PBEsol predicts that lithium substituting for copper (Li_Cu) in Zr5CuSb3 (P63/mcm) (1-in-4 replacement) has a substitutional energy of 0.93 eV.
MS-B86bl predicts that platinum substituting for silver (Pt_Ag) in AgCu4Bi (F-43m) (1-in-4 replacement) (remark: doubtful) has a density of states N(E) averaged over approximately EF ± 0.4 eV of 0.291 states/eV per atom.
PBEsol predicts that the Y4CoAg (100) surface (C2/c) (4.1 Å thick layer) has a surface energy per unit area of 1.37 J m⁻².
mBEEF predicts that a neutral nickel antisite on the iridium site (Ni_Ir) in CaIrNi (C2/m) (supercell of 36 atoms) has a density of states N(E) averaged over approximately EF ± 0.4 eV of 0.709 states/eV per atom.
PBEsol+SOC predicts that LiCo2O4 spinel has a density of states N(E) averaged over approximately EF ± 0.4 eV of 0.768 states/eV per atom, a highest spin moment of any atom of 0.416 μB and a max. abs. orbital moment on a single atom of 0.055 μB.
WC predicts that S substituting for Te (5-fold site) in a sheet of InSbTe2 (1 in 16) has a density of states N(E) averaged over approximately EF ± 0.4 eV of 0.293 states/eV per atom.
SevenNet-0 (machine-learned potential) predicts that Ta4Nb4Pb (Imm2) has a shear sound speed (polycrystalline) of 1.224 km s⁻¹ and a Debye temperature ΘD from the average sound velocity of 156.1 K.
vdW-DF2 gives In2CrAlO6 (R3) a highest spin moment of any atom of 2.749 μB.
r2SCAN gives Cu substituting for Ni in MnNiN2 (I-42d) (1 in 8) a substitutional energy of 0.60 eV.
PBEsol gives Hf substituting for Pd (site 1 of 3) in PdSe (P42/m) (1 in 16) a density of states N(E) averaged over approximately EF ± 0.4 eV of 0.234 states/eV per atom.
PET-OMat-S (machine-learned potential) gives TaNiGa (P-6m2) a lowest optical phonon frequency at Γ (imaginary shown as negative) of 101.3 cm^-1.
r2SCAN+D3(BJ) gives Hf2Sn3S9Se (Cm) an a of 13.51 Å, a lattice constant b of 3.655 Å, a c of 14.06 Å, a mass density of 5.174 g/cm³, an average nearest-neighbor distance ⟨dNN⟩ of 2.557 Å and a lattice angle β of the conventional cell of 92.45 degrees.
PBEsol gives a neutral strontium monovacancy (V_Sr) in SrIrNiZn (R3m) (supercell of 32 atoms) a density of states N(E) averaged over approximately EF ± 0.4 eV of 0.733 states/eV per atom.
HSE06 predicts that the neutral hydrogen interstitial (H_i) in Cd3Zn3S2Se4 (Pm) (supercell of 24 atoms) (remark: doubtful: the k-mesh, or the interpolation on it, may be too coarse) has a calculated widest DOS gap near the Fermi level EF of 1.703 eV.
HSE06 gives the Pb2CdSe2Te (11-20) surface (P-3m1) (8.6 Å thick layer) an average nearest-neighbor distance ⟨dNN⟩ of 2.790 Å, a vertical distance between the film's topmost and bottommost nuclei of 7.167 Å and a shortest interatomic distance of 2.632 Å.
r2SCAN gives a neutral arsenic monovacancy (V_As) (next to 2 Al and 2 In) in InAl3P2As2 (Amm2) (supercell of 32 atoms) a calculated widest DOS gap near the Fermi level EF of 0.865 eV and a calculated energy gap between occupied and unoccupied states of 0.051 eV.
HSE03 predicts that a (010) surface slab of AuAsTe (film thickness ~8 Å, plane indexed on the ordered lattice, Bi replacing the outermost As atoms) has a workfunction of 4.30 eV.
HSE06 predicts that the KPtO6I (11-20) surface (P312) (5.2 Å thick layer) has a calculated smallest direct gap of 2.834 eV.
MS1 gives the SrScAgSSe2 (110) surface (Cmcm) (11.5 Å thick layer) an electron affinity (EA) of 3.14 eV.
LAK predicts that Sc2IrCrO8 (Cmmm) has a density of states N(E) averaged over approximately EF ± 0.4 eV of 0.277 states/eV per atom, a spin polarization P close to the Fermi level of 67.70 % and a highest spin moment of any atom of 1.698 μB.
r2SCAN+D4 predicts that Ca2BN (C2/m) has a density of states N(E) averaged over approximately EF ± 0.4 eV of 0.301 states/eV per atom.
PBEsol predicts that HfZr5MnZn5 (Imm2) has a density of states N(E) averaged over approximately EF ± 0.4 eV of 0.558 states/eV per atom and a mixing enthalpy with respect to Immm Zr6MnZn5 and Immm Hf6MnZn5 of -1.483 meV atom⁻¹.
r2SCAN gives Hf2Zr2MoC5 (R3m) an a of 3.257 Å and a c of 39.86 Å.
PBEsol predicts that a neutral Ir vacancy in LaIr4B4 (P42/n) (36-atom cell, from the pure elements) has an energy of formation of 2.59 eV.